crystal & case & method & remark & Cl 2p3/2 binding energy (referenced to the vacuum level of the adsorbate-free surface, calibrated to one measured line) [eV] \\
\hline
OH-terminated m-HfO$_{2}$($\bar{1}$11) (terminal OH: 2.3 nm⁻², bridging OH: 2.3 nm⁻²) & Cl atom (in Cl3Ge; bonded to Ge) of reacted GeCl4 (split into Cl3Ge (on Hf and O) and Cl (on Hf)), 0.76 nm⁻² coverage & r2SCAN ΔSCF on r2SCAN+rVV10 geometries & its lab check passed, but had no case like this; other products may be lower & 203.66 \\
NH$_{2}$-terminated α-cristobalite SiO$_{2}$(101) (4.9 NH$_{2}$/nm²) & Cl atom (in Cl5Si2; bonded to Si; one of 5 alike) of the adsorbed product of the step N-H* + Si2Cl6 → N-Si(SiCl3)Cl2* + HCl (SiCl3 = trichlorosilyl), 0.61 nm⁻² coverage & PBEsol ΔSCF on r2SCAN+rVV10 geometries & its lab check passed, but had no case like this; one of several forms of this termination; the surface is metastable, as it has a lower form; the product may have lower forms & 204.83 \\